{"formula": "FeMnNiPt", "sg": "No. 47", "case": "applied [100]–[010] shear of +4.5%", "xc": "DFT (PBEsol)", "total magnetic moment per atom [μB/atom]": 0.00}
{"formula": "MnSbSe3", "sg": "No. 12", "xc": "rev-vdW-DF2", "total magnetic moment per atom [μB/atom]": 0.00}
{"formula": "Mn2CoPd", "sg": "P4/mmm", "xc": "DFT (PBEsol)", "total magnetic moment per atom [μB/atom]": 2.24}
{"formula": "Fe2Ni9Pt", "sg": "No. 65", "xc": "DFT-LDA", "total magnetic moment per atom [μB/atom]": 0.93}
{"formula": "MgMnO2", "sg": "P4/mmm", "case": "on the lattice of MgFeO2", "xc": "DFT-LDA", "total magnetic moment per atom [μB/atom]": 0.75}
{"formula": "full-Heusler Co2FeIn", "xc": "TPSS", "total magnetic moment per atom [μB/atom]": 1.27}
{"formula": "FeO6Pb2Ta", "sg": "No. 123", "xc": "LAK", "total magnetic moment per atom [μB/atom]": 0.50}
{"formula": "Co3Ga2Mn3N2", "sg": "No. 47", "xc": "DFT (PBEsol)", "total magnetic moment per atom [μB/atom]": 0.20}